With r2SCAN, we obtain for ZrAgZnIn in No. 47 a real part of the relative permittivity at 633 nm of 2.9 and an imaginary part of the dielectric function at 633 nm of 11.

With r2SCAN+rVV10, we obtain for In(NH3)3Cl3 in No. 2 an energy separation ΔE to the next valence band of 0.00 eV.

Calculations on C18H14N4S3 in No. 15 with r2SCAN+rVV10 yield a number of 2p electrons per carbon atom in filled states of 2.7, a normalized first moment of the occupied C 2p projected density of states about the VBM of -5.84 eV, a number of 1s electrons per hydrogen atom in filled states of 0.6, a normalized first moment of the occupied H 1s projected density of states about the VBM of -6.28 eV, a number of 2p electrons per nitrogen atom in filled states of 3.3 and a normalized first moment of the occupied N 2p projected density of states about the VBM of -5.33 eV.

With r2SCAN, we obtain for LiNiN in No. 26 a volume per atom of 12.7 Å³ per atom.